Simulation summary

We ran PBEsol on HSE06 geometries on a pair made of a substitutional Sc impurity at the Si site and an interstitial O atom in 4H-SiC (space group P63mc, #186) (4H polytype, charge 0, spin 1/2, on the quasi-cubic site of Si, about Cs symmetry, nucleus: Si with 4 C at 1.83 to 1.88 Å, 1.83 Å from the atom with the most spin, mean of 2 alike) (remark: the isotropic part lacks core polarization) and found that its Fermi-contact hyperfine coupling a for silicon-29 is 18.7 MHz and its anisotropic ²⁹Si hyperfine constant b (A∥ = a + 2b) is -0.58 MHz.
We ran PBEsol on HSE06 geometries on a pair made of Au at a substitutional site and an interstitial Li atom in Si-I (charge -1, spin 1/2, about C1 symmetry, nucleus: Si with 4 Si at 2.36 to 2.37 Å, 5.85 Å from the atom with the most spin) (remark: the isotropic part lacks core polarization) and found that its Fermi-contact hyperfine coupling a for silicon-29 is -19.0 MHz and its anisotropic ²⁹Si hyperfine constant b (A∥ = a + 2b) is -3.32 MHz.